Computed values

compound; system; method; result
H–Kr pair (neutral atoms, isolated); lowest electronic state found, spin-unrestricted; scalar-relativistic r2SCAN; "expectation value of S² (1.2 Å apart) 0.75; expectation value of S² (1.3 Å apart) 0.75; expectation value of S² (1.4 Å apart) 0.75; expectation value of S² (1.5 Å apart) 0.75; expectation value of S² (1.6 Å apart) 0.75; expectation value of S² (1.8 Å apart) 0.75"
B–La pair (neutral atoms, isolated); lowest electronic state found, spin-unrestricted; scalar-relativistic r2SCAN; "expectation value of S² (0.15 Å apart) 2.00; expectation value of S² (0.2 Å apart) 0.68; expectation value of S² (0.25 Å apart) 0.00; expectation value of S² (0.3 Å apart) 0.00; expectation value of S² (0.35 Å apart) 0.00; expectation value of S² (0.4 Å apart) 0.00"
He–Cl pair (neutral atoms, isolated); lowest electronic state found, spin-unrestricted; scalar-relativistic r2SCAN; "expectation value of S² (0.25 Å apart) 0.75; expectation value of S² (0.3 Å apart) 0.75; expectation value of S² (0.35 Å apart) 0.75; expectation value of S² (0.4 Å apart) 0.75; expectation value of S² (0.45 Å apart) 0.75; expectation value of S² (0.5 Å apart) 0.75"
Kr–La pair (neutral atoms, isolated); lowest electronic state found, spin-unrestricted; scalar-relativistic r2SCAN; "expectation value of S² (1.4 Å apart) 3.76; expectation value of S² (1.5 Å apart) 3.76; expectation value of S² (1.6 Å apart) 3.76; expectation value of S² (1.8 Å apart) 0.76; expectation value of S² (2 Å apart) 0.77; expectation value of S² (2.2 Å apart) 0.79"
an isolated pair of neutral N and Pt atoms; lowest electronic state found, spin-unrestricted; scalar-relativistic r2SCAN; "expectation value of S² (0.2 Å apart) 0.76; expectation value of S² (0.25 Å apart) 0.76; expectation value of S² (0.3 Å apart) 0.76; expectation value of S² (0.35 Å apart) 0.76; expectation value of S² (0.4 Å apart) 3.76; expectation value of S² (0.45 Å apart) 3.76"
Mn–Ba pair (neutral atoms, isolated); lowest electronic state found, spin-unrestricted; scalar-relativistic r2SCAN; "expectation value of S² (0.3 Å apart) 0.75; expectation value of S² (0.35 Å apart) 3.76; expectation value of S² (0.4 Å apart) 1.76; expectation value of S² (0.45 Å apart) 0.75; expectation value of S² (0.5 Å apart) 0.76; expectation value of S² (0.6 Å apart) 0.76"
V–Pd pair (neutral atoms, isolated); lowest electronic state found, spin-unrestricted; scalar-relativistic r2SCAN; expectation value of S² (2 Å apart) 3.91
Sc–Ag pair (neutral atoms, isolated); lowest electronic state found, spin-unrestricted; scalar-relativistic r2SCAN; "expectation value of S² (1.2 Å apart) 2.02; expectation value of S² (1.3 Å apart) 2.02; expectation value of S² (1.4 Å apart) 2.02; expectation value of S² (1.5 Å apart) 2.01; expectation value of S² (1.6 Å apart) 2.01; expectation value of S² (1.8 Å apart) 2.01"
Ti–Ge pair (neutral atoms, isolated); lowest electronic state found, spin-unrestricted; scalar-relativistic r2SCAN; "expectation value of S² (0.6 Å apart) 2.02; expectation value of S² (0.7 Å apart) 2.01; expectation value of S² (0.8 Å apart) 2.01; expectation value of S² (0.9 Å apart) 2.02; expectation value of S² (1 Å apart) 2.02; expectation value of S² (1.1 Å apart) 2.02"
an isolated pair of neutral Zr and Re atoms; lowest electronic state found, spin-unrestricted; scalar-relativistic r2SCAN; "expectation value of S² (1.4 Å apart) 0.75; expectation value of S² (1.5 Å apart) 0.75; expectation value of S² (1.6 Å apart) 0.76; expectation value of S² (1.8 Å apart) 0.76; expectation value of S² (2 Å apart) 0.93"
Sr–Re pair (neutral atoms, isolated); lowest electronic state found, spin-unrestricted; scalar-relativistic r2SCAN; "expectation value of S² (0.8 Å apart) 0.75; expectation value of S² (0.9 Å apart) 0.75; expectation value of S² (1 Å apart) 0.75; expectation value of S² (1.1 Å apart) 0.75; expectation value of S² (1.2 Å apart) 0.75; expectation value of S² (1.3 Å apart) 0.76"
Ge–Lu pair (neutral atoms, isolated); lowest electronic state found, spin-unrestricted; scalar-relativistic r2SCAN; "expectation value of S² (0.8 Å apart) 0.75; expectation value of S² (0.9 Å apart) 0.75; expectation value of S² (1 Å apart) 0.75; expectation value of S² (1.1 Å apart) 0.76; expectation value of S² (1.2 Å apart) 0.76; expectation value of S² (1.3 Å apart) 0.76"
Fe–Sn pair (neutral atoms, isolated); lowest electronic state found, spin-unrestricted; scalar-relativistic r2SCAN; "expectation value of S² (0.3 Å apart) 1.00; expectation value of S² (0.35 Å apart) 2.01; expectation value of S² (0.4 Å apart) 2.14; expectation value of S² (0.45 Å apart) 6.01; expectation value of S² (0.5 Å apart) 2.01; expectation value of S² (0.6 Å apart) 0.00"
Ne–Ga pair (neutral atoms, isolated); lowest electronic state found, spin-unrestricted; scalar-relativistic r2SCAN; "expectation value of S² (0.45 Å apart) 0.75; expectation value of S² (0.5 Å apart) 3.75; expectation value of S² (0.6 Å apart) 3.75; expectation value of S² (0.7 Å apart) 3.75; expectation value of S² (0.8 Å apart) 0.77; expectation value of S² (0.9 Å apart) 0.76"
Rb–Tc pair (neutral atoms, isolated); lowest electronic state found, spin-unrestricted; scalar-relativistic r2SCAN; "expectation value of S² (0.3 Å apart) 1.00; expectation value of S² (0.4 Å apart) 2.00; expectation value of S² (0.45 Å apart) 0.00; expectation value of S² (0.5 Å apart) 0.00; expectation value of S² (0.6 Å apart) 0.00; expectation value of S² (0.7 Å apart) 0.00"
Be–P pair (neutral atoms, isolated); lowest electronic state found, spin-unrestricted; scalar-relativistic r2SCAN; "expectation value of S² (1.3 Å apart) 0.76; expectation value of S² (1.4 Å apart) 0.77; expectation value of S² (1.5 Å apart) 0.76; expectation value of S² (1.6 Å apart) 0.76; expectation value of S² (1.8 Å apart) 0.76"
O–Kr pair (neutral atoms, isolated); lowest electronic state found, spin-unrestricted; scalar-relativistic r2SCAN; "expectation value of S² (0.15 Å apart) 2.00; expectation value of S² (0.2 Å apart) 2.00; expectation value of S² (0.25 Å apart) 0.81; expectation value of S² (0.3 Å apart) 0.00; expectation value of S² (0.35 Å apart) 0.00; expectation value of S² (0.4 Å apart) 0.55"
In–I pair (neutral atoms, isolated); lowest electronic state found, spin-unrestricted; scalar-relativistic r2SCAN; "expectation value of S² (0.8 Å apart) 2.16; expectation value of S² (0.9 Å apart) 0.00; expectation value of S² (1 Å apart) 0.00; expectation value of S² (1.1 Å apart) 0.00; expectation value of S² (1.2 Å apart) 0.00; expectation value of S² (1.3 Å apart) 0.00"
Ne–Te pair (neutral atoms, isolated); lowest electronic state found, spin-unrestricted; scalar-relativistic r2SCAN; "expectation value of S² (0.2 Å apart) 2.00; expectation value of S² (0.25 Å apart) 2.00; expectation value of S² (0.3 Å apart) 2.00; expectation value of S² (0.35 Å apart) 0.00; expectation value of S² (0.4 Å apart) 0.00; expectation value of S² (0.45 Å apart) 0.00"
Co–Zn pair (neutral atoms, isolated); lowest electronic state found, spin-unrestricted; scalar-relativistic r2SCAN; "expectation value of S² (0.25 Å apart) 3.77; expectation value of S² (0.3 Å apart) 0.75; expectation value of S² (0.35 Å apart) 0.75; expectation value of S² (0.4 Å apart) 0.76; expectation value of S² (0.45 Å apart) 0.76; expectation value of S² (0.5 Å apart) 0.76"
K–Xe pair (neutral atoms, isolated); lowest electronic state found, spin-unrestricted; scalar-relativistic r2SCAN; "expectation value of S² (2 Å apart) 0.75; expectation value of S² (2.2 Å apart) 0.75; expectation value of S² (2.4 Å apart) 0.75; expectation value of S² (2.6 Å apart) 0.75; expectation value of S² (2.8 Å apart) 0.75; expectation value of S² (3 Å apart) 0.75"
an isolated pair of neutral Na and Sn atoms; lowest electronic state found, spin-unrestricted; scalar-relativistic r2SCAN; "expectation value of S² (1.2 Å apart) 3.75; expectation value of S² (1.3 Å apart) 3.75; expectation value of S² (1.4 Å apart) 3.75; expectation value of S² (1.5 Å apart) 3.75; expectation value of S² (1.6 Å apart) 3.75; expectation value of S² (1.8 Å apart) 3.75"
an isolated pair of neutral Mo and Re atoms; lowest electronic state found, spin-unrestricted; scalar-relativistic r2SCAN; "expectation value of S² (1.4 Å apart) 0.75; expectation value of S² (1.5 Å apart) 0.76; expectation value of S² (1.6 Å apart) 0.77; expectation value of S² (1.8 Å apart) 0.90; expectation value of S² (2 Å apart) 2.21"
an isolated pair of neutral Sr and W atoms; lowest electronic state found, spin-unrestricted; scalar-relativistic r2SCAN; "expectation value of S² (0.8 Å apart) 0.00; expectation value of S² (0.9 Å apart) 0.00; expectation value of S² (1 Å apart) 2.01; expectation value of S² (1.1 Å apart) 2.01; expectation value of S² (1.2 Å apart) 2.01; expectation value of S² (1.3 Å apart) 2.01"